* wurtzite GaN, Au_{Ga}, in its lowest form at each charge: HSE06 (remark: a doubtful electronic state; not checked against measurements) ΔE_f (q = -1, E_F = E_VBM) at a hydrostatic volume change ΔV/V_0 = -1.5% 161 meV, ΔE_f (q = -1, E_F = E_VBM) at a hydrostatic volume change ΔV/V_0 = +1.5% -158 meV, formation energy at +2% (001) biaxial strain relative to the unstrained crystal, charge state -1, Fermi level at the valence band maximum -501 meV, formation energy at -1% strain under [100] uniaxial stress relative to the unstrained crystal, charge state -1, energetically most favourable orientation, Fermi level at the valence band maximum 13 meV, formation energy at +1% strain under [100] uniaxial stress relative to the unstrained crystal, charge state -1, energetically most favourable orientation, Fermi level at the valence band maximum -117 meV
* H at an interstitial site in amorphous In-Ga-Zn oxide (In:Ga:Zn = 1:2:1 at. ratio), 171-atom sample no. 5, Fermi level at the conduction band minimum, against ½H2: DD-PBE0 (remark: a learned potential made the glass; not checked against measurements; includes a lasting rearrangement of the glass) E_form at the most stable site (OH beside 2 trapped e⁻, q = -1) -0.98 eV
* cubic InP [F-43m], O_{P}, in its lowest form at each charge: r²SCAN Ω_rel for q = +1 with E_F at the valence-band maximum -19.6 Å^3, charge-state +1 relaxation volume, Fermi level pinned to the conduction band edge -5.9 Å^3, slope of defect formation energy vs. (001) biaxial tensile strain, charge state +1, Fermi level at VBM 76 meV/%, formation energy strain slope, uniaxial tension ∥ [110], q = +1, E_F − E_VBM = 0 38 meV/%
* gas-phase dissociative ionization e⁻ + SnMeF3 → SnMeF2 + F⁺ + 2 e⁻: CCSD(T)//ωB97X-D3(BJ) (remark: not checked against measurements) thermochemical threshold E_th(0 K) 22.31 eV
* HfO2 (polar orthorhombic Pca2₁) doped with Be on 6.25% of the cation sublattice and charge-balanced by vacancies on 3.12% of O sites, stress-free, one quasi-random Hf30Be2O62 cell, uniform polarization reversal with the polar and spacer layers swapping roles: r²SCAN (remark: not checked against measurements) reaction energy of polarization switching, E_final − E_initial, without dopant rearrangement 5.1 meV per formula unit, P_sp (half the switching charge along c) 39.5 μC/cm2
* cubic Dy2O3, Cu_{i}: DD-RSH-CAM (remark: a lower state may be missing; the carriers may be the host's own; a further charge may be stable; this method missed its lab check) most positive thermodynamically stable charge state 3 e
* Al [Fm-3m], Ru-N pair (Ru on Al's site and interstitial N), 108-site supercell, 2.13 Å apart, sharing no host neighbours, N beside 3 Al: RPBE on rescaled r2SCAN geometries (remark: not checked against measurements; takes r2SCAN's k-mesh correction, which is too large for this functional) E_b (positive if bound) -0.735 eV
* clean tungsten (110) surface, reaction [C5H7N2]* + Mo(CO)6 → [C5H7N2]Mo(CO)5* + CO at a full inhibitor layer of 1,3-dimethylimidazol-2-ylidene (bound by IMe → C5H7N2* + ½ H2; 3.4 per nm²), 1.48 nm² cell, gas at 10 Pa: transition-state theory on r2SCAN+rVV10 (remark: not checked against measurements; from a constrained structure, not a true saddle; with estimated vibrations) log10(ν / s⁻¹) of the reaction out of the adsorbed state at 250 °C 10.0, base-10 logarithm of the unimolecular rate constant from the adsorbed state in s⁻¹ at 250 °C -23.5
* zinc blende AlAs [F-43m], Cu_{i}, charge +1, no free-carrier scattering: HSE06 (partly with r2SCAN force constants) + T-matrix and Boltzmann transport (remark: the same calculation in r2SCAN missed its lab check on dopants that give free carriers; the defect's scattering is probably a little low) defect concentration giving Δκ_L/κ_L,0 = −10% at 300 K 2.4e+18 per cm³, defect concentration giving Δκ_L/κ_L,0 = −50% at 300 K 3.8e+19 per cm³
* amorphous organosilica (SiCOH) with a quarter of its siloxane linkages replaced by Si-CH2-Si (represented by Si32C16O48H32), reaction Si-C + NH3 → Si-NH2 + H-C of one molecule with one Si-C bond, at one 1.87 Å bond picked as typical, with the attacked Si bonded to 2 O and 2 C, and the leaving C to 2 H and 2 Si at angles of 109°, 110° and 111° to the bond: transition-state theory on r2SCAN+rVV10 (remark: not checked against measurements; the glass is a bond-switching model; no tunnelling or back reaction) log10 of the attempt frequency in s⁻¹ at 900 °C, including the zero-point energy factor 10.5
* gas-phase reaction OsCp2 + NH3 → OsCp(NH2) + CpH: ωB97M-V//PBE0-D3(BJ) (remark: not checked against measurements; the saddle lies below the separated products; the barrier from the reactants' complex may be much higher) ΔH^‡ at 298 K for one step, referenced to isolated reactants 230.0 kJ mol⁻¹, apparent Gibbs free energy barrier of the single step at 298 K and 1 bar, relative to infinitely separated reactants 269 kJ mol⁻¹, apparent Gibbs free energy barrier of the single step at 500 K and 1 bar, relative to infinitely separated reactants 296 kJ mol⁻¹, apparent Gibbs free energy barrier of the single step at 700 K and 1 bar, relative to infinitely separated reactants 323 kJ mol⁻¹
* a-In-Ga-O (In:Ga = 2:1) containing an O_i defect, at a site where it rests at charge 0 as a peroxide ion, with O bonded to In at 2.10 Å, In at 2.12 Å, and O bonded to In at 2.27 Å, In at 2.33 Å, Fermi level at the conduction band minimum, against ½O2: DD-PBE0 (remark: a learned potential made the glass; not checked against measurements, and a related check on crystals missed; one site in one model) charged-state formation energy (q = 0) 1.21 eV, charged-state formation energy (q = -2) -0.98 eV
* OsAl [Pm-3m], Al_{i}: PBEsol + dilute-defect thermodynamics (remark: not checked against measurements; a host atom left its site as it relaxed; may not be converged with the cell's size) effective E_f of the defect in stoichiometric material at low T 6.21 eV
* am-HfO2 with a surface OH concentration of 6.7 per nm², Cl atom (in Cl4MoO; bonded to Mo; one of 3 alike) of reacted MoOCl4 (split into Cl3MoO (on O) and Cl (on Hf)), coverage 0.84 per nm²: HSE06 ΔSCF on r2SCAN+rVV10 geometries (remark: its lab check passed, but had no case like this; one small patch, and a learned potential made the glass; other products may be lower; less sure, as electrons probably drifted into a level that the hole pulls down) binding energy E_b of the chlorine 2p3/2 level with respect to the vacuum level of the surface without adsorbates (calibrated to one measured line) 203.09 eV
* InGaZnO4 (amorphous, low density, 5.24 g/cm³), In atom (with a share of the trapped electrons; neighbours O at 2.06 and 2.15 Å; H at 1.89 Å; nearest metal In at 2.76 Å; 1.55 Å from the defect) at an O vacancy holding one H (charge -1; as H on metal; the missing O was bonded to 2 In and 2 Zn; nearest metals In at 1.5 Å, In at 2.1 Å, Zn at 2.5 Å, Zn at 2.6 Å and Ga at 3.9 Å): r²SCAN (remark: not checked against measurements; a learned potential made the glass; metals trap two of the electrons, and in HSE06 such forms are almost never as stable as charge +1; without the cell's charged background, about 0.2 eV higher per unit of positive charge; with the core hole its sign may differ) initial-state In 1s core-level binding energy shift relative to the In average in the defect-free film 0.92 eV, change in the atom's initial-state In 1s binding energy on introducing the defect -0.20 eV
* one Na atom on free-standing graphene with a six-atom hole (one ring) whose 6 rim atoms are replaced by O: HSE06+rVV10 on r2SCAN+rVV10 geometries (remark: the same calculation in r2SCAN+rVV10 missed its lab check) depth of the deepest binding site below the free-atom energy (positive if bound) 1.69 eV, energy relative to an adatom on the pristine sheet at its deepest site -0.90 eV